| compound | space group | case | functional | result |
|---|---|---|---|---|
| InCaGe | No. 194 | - | LDA | near-Fermi-level density of states (DOS, window half-width ≈ 0.4 eV) 0.233 states/eV per atom |
| D019 Ir3W | - | Au_{Ir} defect, sublattice concentration 1/18 | MACE-MPA-0 (machine-learned potential) | ΔE_sub 1.9 eV |
| H3Sn2PCO3Cl2 | P-1 | As substituting for C, 1 in 4 | rVV10 | ΔE_sub 3.5 eV |
| AlCo3 | No. 225 | Fe_{Co} defect (next to 4 Al and 4 Co), sublattice concentration 1/24 | MACE-MPA-0 (machine-learned potential) | ΔE_sub 0.1 eV |
| IrBaGe | No. 129 | (1 0 0)-oriented surface, 8.4 Å slab | r2SCAN | calculated bandgap 0.0 eV |
| Al2RuHf6 | No. 189 | - | vdW-DF3-opt2 | near-Fermi-level density of states (DOS, window half-width ≈ 0.4 eV) 0.960 states/eV per atom |
| Mo2La2C3 | No. 12 | (0 1 0)-oriented surface, 6.9 Å slab | PBEsol | electron work function 2.9 eV |
| Ba2Pt2Al | R-3m | (10-10) surface, 6.3 Å film | PBEsol | calculated bandgap 0.0 eV |
| CuThAsO | No. 129 | - | PBEsol | near-Fermi-level density of states (DOS, window half-width ≈ 0.4 eV) 0.061 states/eV per atom |
| wolframite-type scandium tantalate | - | - | HSE06 | calculated largest energy gap near the Fermi level 5.833 eV; calculated energy separation between the highest filled and lowest empty states 5.833 eV |
| Pt5S5Se3Te2 | No. 156 | I_{Se} defect (site 1 of 3), sublattice concentration 1/9 | r2SCAN | near-Fermi-level density of states (DOS, window half-width ≈ 0.4 eV) 0.299 states/eV per atom |
| Mg5In2Ga | I4/mmm | (100) surface, 11.1 Å film | r2SCAN | surface energy σ 0.7 J/m2 |
| AlRh7 | No. 225 | - | mBEEF | near-Fermi-level density of states (DOS, window half-width ≈ 0.4 eV) 0.895 states/eV per atom |
| Z phase (CrNbN) | - | (1 1 0)-oriented surface, 10.6 Å slab | LDA | electron work function 4.1 eV |
| In4AsSb3 | No. 156 | neutral V_{In} defect (site 1 of 4), 32-atom host supercell | r2SCAN | near-Fermi-level density of states (DOS, window half-width ≈ 0.4 eV) 0.317 states/eV per atom |
| FePtNi2 | I4/mmm | neutral Pt vacancy, 32-atom cell | SOGGA | near-Fermi-level density of states (DOS, window half-width ≈ 0.4 eV) 0.982 states/eV per atom; DOS spin polarization near EF -48.56 %; total spin magnetic moment of the cell 36.64 μ_B; highest spin moment of any atom 3.010 μ_B |